DFT results

Formula & Space group & Case & Method & Remark & Result \\
\hline
Al$_{3}$B$_{4}$N$_{6}$As & #160 & $\mathrm{P_{N}}$ defect (site 1 of 6), 16.7% P & vdW-DF & - & average DOS within approximately ±0.4 eV of the Fermi level 0.035 states/eV per atom \\
Ti8O15 & P-1 & N substituting for O (site 14 of 15), 1 in 30 & PBEsol & - & average DOS within approximately ±0.4 eV of the Fermi level 0.465 states/eV per atom; total magnetic moment per cell 0.000 μB; maximum local spin moment 0.000 μB \\
Ba2IrO4 & I4/mmm & Sn substituting for Ir, 1 in 5 & HSE06 & - & average DOS within approximately ±0.4 eV of the Fermi level 0.173 states/eV per atom \\
Ge$_{3}$Si$_{5}$C$_{6}$ & #1 & $\mathrm{S_{C}}$ defect (site 6 of 6), 1 in 12 & HSE06 & doubtful: the cell isn't fully relaxed & average DOS within approximately ±0.4 eV of the Fermi level 0.101 states/eV per atom \\
Ni$_{16}$La$_{7}$ & #42 & $\mathrm{Pd_{Ni}}$ defect (6-fold site), 1 in 32 & r2SCAN & - & average DOS within approximately ±0.4 eV of the Fermi level 0.620 states/eV per atom \\
Ni$_{3}$Co$_{3}$Fe & #176 & neutral $\mathrm{v_{Co}}$ defect, 28-atom cell & r2SCAN & - & average DOS within approximately ±0.4 eV of the Fermi level 0.726 states/eV per atom; spin polarization near the Fermi level -62.97 %; total magnetic moment per cell 39.62 μB; maximum local spin moment 3.073 μB \\
CuAu$_{6}$ & #123 & neutral $\mathrm{v_{Au}}$ defect (12-fold site), 28-atom cell & PBEsol & - & average DOS within approximately ±0.4 eV of the Fermi level 0.267 states/eV per atom \\
Al$_{5}$Co$_{2}$ & #194 & - & BLYP & - & average DOS within approximately ±0.4 eV of the Fermi level 0.276 states/eV per atom \\